Computed values

[GGA-PBEsol] diffusion of the interstitial B along the Σ5 (310)[001] symmetric tilt grain boundary in CsCl-type NiAl (remark: not checked against measurements): defect formation energy at the boundary minus that of the same defect in bulk NiAl = -3.53 eV
[r²SCAN] zinc-blende gallium monoarsenide (F-43m, #216), Si_Ga-v_Ga associate, charge -2, Cs symmetry, local vibrational mode: the 3rd highest of 3: fractional contribution of the defect's silicon atom to the kinetic energy of the mode = 0.81, kinetic energy distribution (KED) fraction for the more strongly contributing of 2 As atoms located 2.42 Å from the defect Si = 0.07, KE(As)/KE(mode) for As at 2.42 Å from defect Si (lower ratio of 2 such atoms) = 0.07, angle between ⟨110⟩ and the displacement of the defect Si atom = 1 degrees
[LAK on r2SCAN geometries] amorphous Ga-Zn oxide (Ga:Zn = 1:5), O atom (bonded to 1 Ga and 3 Zn; 2.69 Å from the defect) at an O vacancy (charge +2; the missing O was bonded to 1 Ga and 2 Zn; nearest metals Ga at 2.4 Å, Zn at 2.7 Å, Zn at 2.7 Å, Zn at 2.7 Å and Zn at 2.8 Å) (remark: such values missed their lab check; a learned potential made the glass): ¹⁷O quadrupolar coupling constant C_Q = -2.34 MHz
[LC-ωPBE-D3(BJ)/SMD//B3LYP-D4] Si–O bond cleavage in the low-k organosilicate cluster model Si(CH3)2(OH)–OSiH3 by HF with H3PO4 in aqueous solution, associative mechanism, 3 additional explicit waters, preformed etchant complex at 1 mol/L (remark: this method missed its lab check): reactant-complex free energy at 25 °C, referenced to the free reactants = 11.4 kJ/mol, ΔG‡(TS1) relative to separated reactants (Si–F formation + 2 H transfers, 25 °C) = 74.8 kJ/mol, Gibbs free energy of the intermediate (adduct) relative to the separated reactants at 25 °C = 52.6 kJ/mol, relative Gibbs energy of TS2 at 25 °C (Si-O cleavage and 2 H transfers, separated reactants set to zero) = 66.3 kJ/mol, G_rel of the product complex (25 °C, reference: infinitely separated reactants) = 8.4 kJ/mol
[r2SCAN+rVV10] OH/H2O-terminated GaN(0001) (3:1 ratio, all surface Ga atoms capped), band of the Ga-O stretch of OH2 bonded to Ga (mixed with the torsion of OH bonded to Ga; 4 modes per cell), 1.0 nm² per periodic cell (remark: the slab has an unscreened polarization field): intensity-weighted band center in the harmonic approximation = 476 1/cm, harmonic frequency with H replaced by D = 434 1/cm
[HSE06] 2H-tungsten(IV) selenide, O_Se-v_W associate, 2H polytype, at the measured lattice, charge -3, Cs symmetry, local vibrational mode: the highest of 4: vibrational frequency in the harmonic approximation = 619 1/cm
[HSE06-D3(BJ)//r2SCAN+rVV10] hydroxylated bixbyite In2O3 (111) surface at a bridging-OH density of 3.4 nm⁻², etch step *In + *OH + HF(g) + HF(g) → *In-F + HF(g) + H2O(g) (HF turning OH into H2O, with a second HF as the proton's relay), A_cell = 1.78 nm² (remark: not checked against measurements; includes a rearrangement after desorption): E_des (both gaseous products together) = 1.87 eV
[HSE06] alpha-quartz silicon(IV) oxide (P3221, #154), Al_Si-F_i associate, total magnetization (μB): 1 for q = -1, 0 for q = -2 (remark: it has rearranged away from the named sites; the pair isn't bound at some charges): charge-state transition level (2−/−) referenced to the VBM = 3.54 eV, charge-state transition level (2−/−) under the CBM = 4.28 eV
[GGA-PBEsol] bare Ru(0001) surface, band of the Ru-C stretch of C bonded to O and Ru (one mode per cell) at the reacting site after the step W(CO)6 → W(CO)5* + CO*, 1.0 nm² per periodic cell (remark: not checked against measurements; the product may have lower forms): per-cell infrared absorption intensity for light polarized normal to the surface = 0.0 km/mol
[r2SCAN+rVV10] MeOH adsorbed on bare monoclinic ZrO2(001), coverage 0.93 per nm², reacted: split into CH3O (on Zr) and H (on O), 1 O-H bond opened (remark: the surface is metastable, as it has a lower form; other products may be lower): reactive adsorption energy relative to the gas-phase molecule (negative = exothermic) = -2.44 eV
[HSE06 on r2SCAN geometries] amorphous In-Ga-Zn oxide (In:Ga:Zn = 10:1:1), O atom (bonded to 4 In; 3.59 Å from the defect) at an O vacancy (charge +2; the missing O was bonded to 4 In; nearest metals In at 2.1 Å, In at 2.2 Å, In at 2.5 Å, In at 2.6 Å and Zn at 3.4 Å) (remark: such values missed their lab check; a learned potential made the glass): ¹⁷O quadrupolar coupling constant C_Q = 2.69 MHz
[r2SCAN on HSE06 geometries] diamond (carbon), Be_C-Be_C associate, Q = +1, S = 1/2, point group ~Cs: integrated spin density summed over all Be sites = 0.08 electrons, integrated spin density summed over all C sites = 0.92 electrons
[optB88-vdW//rev-vdW-DF2] scission of chemisorbed Ni(PF3) into adsorbed Ni and adsorbed PF3 on Al-terminated Ni2Al3(10-11) (remark: this method puts whole depositions too far uphill; an adsorbate has partly split): reaction energy at infinite separation of the adsorbed species = -0.28 eV
[PBEsol on r2SCAN geometries] MoSi2 (I4/mmm), Cd migration by the vacancy mechanism, on Si's site, paired with a vacancy of Si (remark: the same calculation in r2SCAN missed its lab check; may not be converged with the cell's size): diffusion activation energy at constant vacancy concentration = 0.83 eV
[r²SCAN] AlTa2C (P63/mmc, #194), nitrogen interstitial migration, 3D migration, highest saddle point, N with 6 Ta neighbours, host C atoms relaxed off-site (remark: rough, from a coarse k-mesh): relaxation volume = 9.9 Å^3
[r2SCAN with a full core hole] am-Ga2O3, O atom (neighbours Ga at 1.85 Å (which has 4 O), Ga at 1.86 Å (4 O), Ga at 1.92 Å (5 O)), non-defective cell, melt-quench realization 5, spectrum broadened by 1 eV, photon energies calibrated using the experimental ZnO peak (remark: such values missed their lab check; a learned potential made the glass): O K-edge onset energy (σ = 0.25 Mb) = 533.15 eV, O K-edge XAS centroid (528–548 eV) = 538.76 eV, X-ray absorption peak energy Ep (O K edge, 1st of 2 peaks) = 534.7 eV, O K-edge absorption peak energy (2nd of 2 peaks) = 538.4 eV
[r2SCAN+rVV10] Sn(NMe2)4 adsorbed on bare wurtzite ZnO(10-10), molecular adsorption, coverage 0.75 nm⁻² (remark: not checked against measurements): adsorption energy E_ads (negative = exothermic) = -3.60 eV
[rev-vdW-DF2] bare Pd(111), ordered monolayer of the amine C8H19N (R-NH2 → RNH2*, R = octyl), 4.36 molecules per nm², 2 per cell (remark: this kind of calculation missed its lab check; r2SCAN+rVV10's magnetism here may be an artefact; such tilts were far too large): mean tilt angle θ of the tails relative to the surface normal = 41 degrees
[r²SCAN] 4H-carborundum, B_C-B_Si associate, 4H polytype, charge -1, Cs symmetry, local vibrational mode: the only one, mainly a stretch of C-B, in a phonon gap: fraction of the mode's kinetic energy on a C atom 1.70 Å from the defect's B atom (larger fraction of 2 such atoms) = 0.42, fraction of the mode's kinetic energy on the defect B atom nearest to C = 0.18, kinetic energy fraction of the mode localized on the smaller contributor of the 2 C neighbors at 1.70 Å from the defect B = 0.14, kinetic energy distribution (KED) fraction for one carbon atom 1.71 Å from the defect's boron = 0.02
[PW6B95-D3(BJ)//ωB97X-D3(BJ)] reactant complex (RC) of the oxidative addition CoCl2(g) + CH3CH2I(g) → Co(C2H5)Cl2I(g), on the quartet potential energy surface (remark: not checked against measurements): 298 K enthalpy referenced to the isolated reactants = -67.0 kJ/mol
[DD-PBE0 on HSE06 geometries] monoclinic hafnium(IV) oxide (P21/c, #14), La_Hf-Zr_Hf associate, charge +2, spin 3/2, about C1 symmetry, nucleus: O with 1 Zr at 2.10 Å, 2 Hf at 2.10 to 2.24 Å and 1 O at 2.31 Å, 8.02 Å from the atom with the most spin: ¹⁷O isotropic hyperfine coupling constant = -16.8 MHz, A_dip(¹⁷O) (A∥ = A_iso + 2A_dip) = -22.6 MHz, ¹⁷O nuclear quadrupole coupling e²Qq/h = -6.95 MHz, Voronoi spin population of the atom = 0.425 electrons
[r2SCAN on HSE06 geometries] sinoite (disilicon dinitride oxide), Al_Si-B_Si associate, charge +1, spin 3/2, about C1 symmetry, nucleus: Si with 1 O at 1.61 Å and 3 N at 1.69 to 1.78 Å, 1.78 Å from the atom with the most spin: Voronoi spin population of the atom = -0.005 electrons
[rev-vdW-DF2] a-InGaZnO4 (6.9 OH/nm²), band of the rock of CH2 bonded to C and Zn (mixed with the rock of CH3 bonded to C; one mode per cell) at the reacting site before the step O-H* + O-ZnEt* → (O)2Zn* + C2H6 (earlier: ZnEt2 binds at O-H and loses Et as C2H6), 1.2 nm² per periodic cell (remark: not checked against measurements; one small patch, and a learned potential made the glass): per-cell infrared absorption intensity for light polarized normal to the surface = 0.1 km/mol
[r2SCAN+rVV10] sixfold-coordinated site on GaF3(01-12), reaction Ga(NMe2)2* + F* + Ga(NMe2)3(g) → Ga(NMe2)3* + GaF(NMe2)2(g) at a top Ga atom (originally bonded to 6 F), 2.01 nm² slab cell (remark: not checked against measurements; a state may be metastable): reaction energy of ligand uptake = -0.52 eV